compound  system  theory  remark  change in vacuum level on adsorption (after minus before) [eV]
pristine surface of amorphous Al2O3  reacted SiMe3Cl (split into C3H9Si (on O) and Cl (on Al)), adsorbed at a surface density of 0.90 × 10¹⁴ per cm²  r²SCAN on r²SCAN+rVV10 geometries  one small patch, and a learned potential made the glass; other products may be lower  -0.30